Calculated properties

Q: What does PBEsol give for Gd2BiO2 (space group Fmmm)?
A: The lattice constant a is 5.476 Å, the lattice constant b is 5.477 Å, the lattice constant c is 13.48 Å, the density is 9.126 g/cm³, the mean distance to the nearest neighbour is 2.503 Å and the mean distance from Gd to its 4 nearest neighbours is 2.245 Å.

Task: estimate the r2SCAN result for a neutral vacant niobium site (VNb) (site 3 of 3) in Nb10Ge7 (space group P-31m) (34 atoms/cell).
Answer: largest shift of a host atom 0.359 Å